r2SCAN+rVV10 run on NH₂/NH-terminated β-Si₃N₄(0001) with 6.0 NH₂ nm⁻² and 6.0 NH nm⁻², F atom (in a molecule with no bond to the surface; bonded to H; accepting an H bond from N, donating an H bond to N) of intact adsorbed HF, adsorbate coverage of 0.67 per nm² finished: bond length F-H = 1.02 Å, hydrogen-bond length from H to its acceptor (accepted from N) = 2.14 Å, hydrogen-bond length from H to its acceptor (donated to N) = 1.47 Å, height above the adsorbate-free surface's top heavy atom = 1.5 Å
r2SCAN+rVV10 run on amorphous HfO₂ with a surface OH density of 6.7 nm⁻², F atom (bonded to H; accepting an H bond from O) of intact adsorbed HF, adsorbate coverage of 0.84 per nm² (remark: one small patch, and a learned potential made the glass; partly dissociated, with a bond stretched by over 18%; at best metastable, as a reacted form is lower) finished: bond length F-H = 1.09 Å, hydrogen-bond length from H to its acceptor (accepted from O) = 1.50 Å, height above the adsorbate-free surface's top heavy atom = 0.0 Å
r2SCAN+rVV10 run on Si(111):H with a single H on every topmost Si atom, F atom (in HF, which has no bond to the surface; bonded to H; donating an H bond to F) of reacted XeF2 (split into Xe (with no bond to the surface), F (on Si) and HF (with H from the slab, with no bond to the surface)), adsorbate coverage of 0.87 per nm² (remark: other products may be lower) finished: bond length F-H = 0.93 Å, hydrogen-bond length from H to its acceptor (donated to F) = 1.72 Å, height above the adsorbate-free surface's top heavy atom = 3.0 Å